DFT results

monoclinic LaTaO4 (P21/c, #14) was studied in WC (remark: doubtful: it includes the strain energy of another functional's geometry), where its relative energy E_rel (reference: Pbca structure) equals -18.74 meV per atom.

Sc2O3 (Pbcn, #60) was studied in GGA-PBEsol, where its relative energy E_rel (reference: Pbca structure) equals 13.55 meV per atom.